First-principles data

| Formula | Case | Theory | Remark | Energy change on moving the solute from its most stable bulk Cu site to the most stable segregation site (negative if bound) [eV] |
|---|---|---|---|---|
| Al at the Σ27 (115)[1-10] symmetric tilt grain boundary in fcc Cu | number of solute atoms per unit GB area = 1.0 nm⁻² | r2SCAN meta-GGA | this method missed its lab check; may depend on the cell's size | -0.12 |